At the PBEsol on HSE06 geometries level, a pair made of Zr-site Si and O-site Cl in baddeleyite (zirconium oxide) (charge 0, spin 1/2, on the O site with 3 Zr at a mean 2.09 Å, about C1 symmetry, nucleus: Cl with 1 Si at 2.35 Å, 2 Zr at 2.54 Å and 1 O at 2.70 Å, part of the defect, 2.54 Å from the atom with the most spin) (remark: this charge is never the stable one) shows a quadrupole coupling eQVzz/h of ³⁵Cl of -21.1 MHz and a net spin on the atom (in its Voronoi cell) of 0.009 electrons. According to r2SCAN on HSE06 geometries, a pair made of Si-site vanadium and C-site Cl in 4H-carborundum (4H polytype, charge +1, spin 3/2, on the quasi-cubic site of C and the quasi-cubic site of Si, about Cs symmetry, nucleus: Cl with 3 Si at 2.24 to 2.55 Å and 1 V at 2.35 Å, part of the defect, 2.35 Å from the atom with the most spin) has a quadrupole coupling eQVzz/h of ³⁵Cl of 15.1 MHz and a net spin on the atom (in its Voronoi cell) of 0.064 electrons.